We ran r2SCAN+rVV10 on a Fe-on-Ta substitution (FeTa) (7-fold site) in orthorhombic B₄Ta₃ (space group Immm) (1 in 15) and found that its N(E) within ~0.4 eV of EF is 0.247 states/eV per atom, its near-EF spin polarization is -13.68 %, its total magnetization of the cell is 3.213 Bohr magnetons and its max. atomic spin moment ms is 2.809 Bohr magnetons.

When a neutral Pt-on-Ag antisite in Ru2PtAg (space group Cm) (36-atom cell) is calculated with HISS, the N(E) within ~0.4 eV of EF is 0.622 states/eV per atom.

When an Ir-on-Rh substitution (IrRh) in rhombohedral F₆InRh (space group R-3) (1 in 4) is calculated with DFT-PBEsol, the substitution energy is 1.03 eV.

We ran DFT (LDA) on the (110) face of orthorhombic C₂Ge₃ (space group Imm2) (8.1 Å film) and found that its EA is 4.51 eV.

We ran DFT-HSE06 on the (11-20) face of hexagonal CuGeSr (space group P-6m2) (10.4 Å film) and found that its N(E) within ~0.2 eV of EF is 0.525 states/eV per atom.

When the (11-20) face of rhombohedral Al₃As₄Ga₂P (space group R3m) (4.0 Å film) is calculated with HISS, the EA is 3.48 eV.

We ran DFT-r2SCAN on the (001) surface of CaCoGa4 (space group Pmma) (20.3 Å film) and found that its N(E) within ~0.2 eV of EF is 0.418 states/eV per atom.

We ran BLYP on an Y-on-Sr substitution (YSr) in perovskite strontium stannate (space group Pnma) (1 in 8) (remark: doubtful: it includes the strain energy of another functional's geometry) and found that its substitution energy is -1.61 eV.

When the (100) surface of RuO2 (space group C2/m) (20.7 Å film) is calculated with vdW-DF-cx (remark: doubtful: it includes the strain energy of another functional's geometry), the surface energy per unit area is 1.40 J/m².

We ran DFT-HSE06 on the (110) face of tetragonal InMg₂Rh₃ (space group P4/mmm) (8.9 Å film) (remark: doubtful: it includes the strain energy of another functional's geometry) and found that its surface energy per unit area is 1.61 J/m².

When a neutral Zn interstitial (Znᵢ) in tetragonal HgTe₆Zn₅ (space group P-4m2) (24-atom cell) is calculated with AK13, the computed E_gap (HOMO-LUMO) is 0.187 eV.

When rhombohedral C₅Hf₂NbTi₂ (space group R-3m) is calculated with DFT-r2SCAN, the unit cell dimension a is 3.179 Å and the c is 38.77 Å.

When the (11-20) surface of Ba2ZnAl (space group R3m) (4.5 Å film) is calculated with DFT-r2SCAN (remark: doubtful), the N(E) within ~0.2 eV of EF is 1.102 states/eV per atom.

When a neutral vacant Pt site (VPt) (site 2 of 4) in trigonal HfPt₄Se₉Te (space group P3m1) (45-atom cell) is calculated with r2SCAN+D3(BJ), the N(E) within ~0.4 eV of EF is 0.276 states/eV per atom.

When the (10-10) face of trigonal Al₂CaMgPt₂ (space group P-3m1) (7.6 Å film) is calculated with MS-B86bl, the WF is 4.19 eV.

We ran DFT-r2SCAN on the (001) face of monoclinic AgRhSr₄ (space group C2/c) (11.5 Å film) and found that its N(E) within ~0.2 eV of EF is 0.689 states/eV per atom.

We ran DFT-HSE06 on a Hg-on-In substitution (HgIn) (site 1 of 3) in monoclinic GaIn₆Sb₇ (space group C2/m) (1 in 18) and found that its N(E) within ~0.4 eV of EF is 0.501 states/eV per atom.

When a two-dimensional (2D) nanosheet of monoclinic Mo₃S₂SeTe₃ (space group Cm) (2 layers) is calculated with rVV10, the computed VBM–CBM gap is 0.65 eV.

We ran rMS-RPBEl on the (11-20) surface of Mg4IrPtSi2 (space group P-6m2) (10.5 Å film) (remark: doubtful: it includes the strain energy of another functional's geometry) and found that its surface energy per unit area is 1.25 J/m².

When the (101) surface of Y5RuIr4 (space group P4/mmm) (13.3 Å film) is calculated with DFT-HSE06 (remark: doubtful), the N(E) within ~0.2 eV of EF is 0.380 states/eV per atom.

We ran optB88-vdW on a neutral Pd interstitial (Pdᵢ) in trigonal AuPd₂Se₃ (space group P-3m1) (36-atom cell, from the pure elements) (remark: doubtful: it includes the strain energy of another functional's geometry) and found that its E_form is 0.00 eV.

When ZnHfO3 (space group Pnma) is calculated with DFT-PBEsol, the formation energy per atom is -2.69 eV/atom.

We ran DFT-r2SCAN on a neutral vacant Tl site (VTl) (6-fold site) in monoclinic Br₅Cs₂Tl₃ (space group C2/m) (30-atom cell) and found that its computed largest spacing between adjacent energy levels near the Fermi level is 3.211 eV and its computed E_gap (HOMO-LUMO) is 0.000 eV.

When a thin (101)-oriented layer of AuTa (about 12 Å thick ({111} on the underlying cubic axes)) is calculated with DFT (LDA), the computed VBM–CBM gap is 0.00 eV.